Computed values

formula & space group & method & result \\
\hline
ScPd5Ga2 & I4/mmm & r²SCAN & ρλ along the worst axis 35.5 ×10⁻¹⁶ Ω m² \\
Ti-W-Zn compound TiWZn & #129 & r²SCAN & ρλ along the worst axis 45.9 ×10⁻¹⁶ Ω m² \\
Ni-Cu-Zn compound Ni$_{12}$CuZn$_{3}$ & #123 & r²SCAN & ρλ along the worst axis 9.66 ×10⁻¹⁶ Ω m²; spin polarization P of the electric current 36 % \\
ScNbZn6 & P4/mmm & r²SCAN & ρλ along the worst axis 34.9 ×10⁻¹⁶ Ω m² \\